Computed values

Ni2CuSb [Fm-3m]
functional: PET-OMat-S (machine-learned potential)
incompressibility: 146 GPa

Fe3PdPtNi [P3m1]
functional: EAM (force field)
incompressibility: 201 GPa